DFT results

| Crystal | Case | Theory | Remark | Reaction energy of the ligand's uptake [eV] |
|---|---|---|---|---|
| fluorinated m-ZrO2(-111), F areal density 18.0 × 10¹⁴ cm⁻² | reaction Zr(acac)* + F* + Hacac(g) → Zr(acac)2* + HF(g) at a top Zr atom (originally bonded to 6 F; already out on the surface, 6.4 Å from its lattice site), on a reconstructed surface, cell area 1.33 nm² | ωB97M-V//r²SCAN+rVV10 | not checked against measurements; includes a rearrangement of the surface; the last uptake includes an O atom's return to its site; the surface has many rebuilt forms, and lower ones may exist; the surface is metastable, as it has a lower form | -0.85 |
| alpha-AlF3 (01-12), 6-fold coordinated site | reaction Al(tfac)2* + F* + Htfac(g) → Al(tfac)3* + HF(g) (tfac = trifluoroacetylacetonate) at a top Al atom (originally bonded to 6 F), 1.92 nm² supercell | HSE06-D3(BJ)//r²SCAN+rVV10 | not checked against measurements; a state may be metastable | 1.59 |